Calculated properties

Crystal & Symmetry & Functional & Result \\
\hline
BaAuGa3 & Cmcm, no. 63 & r2SCAN meta-GGA & unscreened plasma energy of free electrons 4.94 eV; least unscreened plasma energy over polarisations 4.36 eV; lowest plasmon 11.62 eV; plasmonic quality −ε1/ε2 at 633 nm 0.32; sunlight absorbed by an opaque piece 39 %; daylight through a 10 nm film 29 % \\
La2Pd3Ge4Si & P-4m2, no. 115 & r2SCAN meta-GGA & reflectance (450 nm) 50 %; reflectance (550 nm) 54 %; reflectance (633 nm) 54 %; reflectance (650 nm) 55 % \\